* SnHgCu$_2$SeS$_3$ (Cm, monoclinic): AM05 (remark: doubtful: it includes the strain energy of another functional's geometry) formation energy per atom -0.27 eV/atom
* Au2Ag8In (C2/m): SOGGA (remark: doubtful: it includes the strain energy of another functional's geometry) formation energy per atom -0.04 eV/atom
* Ba3SrLa4N4Se4 (P1): r²SCAN formation energy per atom -1.86 eV/atom
* Pb4SnSTe4 (Cm): r²SCAN (remark: doubtful: it includes the strain energy of another functional's geometry) formation energy per atom -0.46 eV/atom
* GdBaO$_2$ (R-3m, rhombohedral): HSE06 (remark: doubtful: it includes the strain energy of another functional's geometry) formation energy per atom -2.73 eV/atom
* ZnSn$_4$MgO$_6$ (Cm, monoclinic), free-standing 2D crystal, 1 layer thick: SevenNet-l3i5+D3(BJ) (machine-learned potential) formation energy per atom -1.38 eV/atom
* Al$_5$Ni$_2$PtCo$_2$ (P4/mmm, tetragonal): MACE-MPA-0 (machine-learned potential) formation energy per atom -0.69 eV/atom
* Ti5Re2Mo (Pmm2): PET-OMAD-S (machine-learned potential) formation energy per atom -0.21 eV/atom
* Zr$_6$Hf$_2$ON (Fm-3m, cubic): r²SCAN formation energy per atom -1.02 eV/atom
* PdRh$_5$Mn$_6$ (Cmmm, orthorhombic): MACE-MPA-0 (machine-learned potential) formation energy per atom -0.22 eV/atom
* PdPtSeS$_3$ (Cm, monoclinic): r2SCAN+D3(BJ) formation energy per atom -0.38 eV/atom
* PtPd$_5$La$_2$Si (Cm, monoclinic): r²SCAN formation energy per atom -0.96 eV/atom
* Ga$_2$ZnSe$_3$Te (C2, monoclinic): LDA formation energy per atom -0.50 eV/atom
* Co3AgCu3 (R3m): PET-OMat-S (machine-learned potential) formation energy per atom 0.14 eV/atom
* MoPt2 (Immm): r2SCAN+SOC (remark: doubtful: it includes the strain energy of another functional's geometry) formation energy per atom -0.37 eV/atom
* Y5GeTe4 (I4/m): r2SCAN+rVV10 formation energy per atom -1.56 eV/atom